Computed values

Calculations on Tl4H4TeSe3 [P1] with HSE06+D3 yield an average distance between Te and its 9 nearest neighbours of 3.398 Å.